With linear response in r2SCAN, we obtain for W₂Tc₅Ge₂ (I4/mmm) a λe-ph of 0.83. Calculations on B4CN2 (Imma) with linear response in PBEsol yield a λe-ph of 0.29. With linear response in r2SCAN, we obtain for TaNb6Al (Pm-3) a λe-ph of 0.63. With linear response in r2SCAN, we obtain for Pd3S (Cmcm) (spin-orbit: if heavy) a λe-ph of 0.20. With linear response in r2SCAN, we obtain for Zr₂Nb₄In (Cmmm) a λe-ph of 1.65. With linear response in PBEsol, we obtain for Ra₅ThAu₂Hg₂ (P4/mmm) a λe-ph of 0.65. With linear response in r2SCAN, we obtain for Pb₃Sn (P6₃/m) a λe-ph of 2.24. Calculations on HoScRu2B4 (Pmn21) with linear response in r2SCAN yield a λe-ph of 1.04. With linear response in r2SCAN, we obtain for TiNb2 (P21/m) (spin-orbit: if heavy) a λe-ph of 1.22. With linear response in r2SCAN, we obtain for Mo₂CuIn₈ (P4/mmm) (spin-orbit: if heavy) a λe-ph of 0.24. With linear response in r2SCAN, we obtain for Mo₄N₂H (P3̄m1) (spin-orbit: if heavy) a λe-ph of 0.39. Calculations on PdH (R3m) (spin-orbit: if heavy) with linear response in r2SCAN yield a λe-ph of 0.56. With linear response in r2SCAN, we obtain for Nb₂ReRu (Fm3̄m) a λe-ph of 1.11. With linear response in r2SCAN, we obtain for Ni₄Si (I4/m) a λe-ph of 0.17. With linear response in r2SCAN, we obtain for Zr₆TiN₆H₂ (R3̄m) a λe-ph of 0.32. With linear response in r2SCAN, we obtain for Be₈BC₃ (Pm3̄m) (spin-orbit: if heavy) a λe-ph of 0.41. Calculations on NbTc2Ge (Fm-3m) with linear response in r2SCAN yield a λe-ph of 0.23. With linear response in r2SCAN, we obtain for Ba₃Ga₂Ge₄ (P6̄2m) a λe-ph of 0.50. With linear response in r2SCAN, we obtain for In₄O (P3̄m1) (spin-orbit: if heavy) a λe-ph of 0.95. With linear response in r2SCAN, we obtain for ordered Hf₀.₁₂₅Zr₀.₈₇₅N (Fm3̄m) a λe-ph of 0.85. Calculations on HfTaCN (P4/mmm) with linear response in r2SCAN yield a λe-ph of 0.97. With linear response in r2SCAN, we obtain for Ca₂Rh₃In (P6₃/mmc) (spin-orbit: if heavy) a λe-ph of 0.39. Calculations on Ti₇NbN₈ (Fm3̄m) with linear response in r2SCAN yield a λe-ph of 0.99. With linear response in r2SCAN, we obtain for Ta₃B₄ (Immm) a λe-ph of 0.37.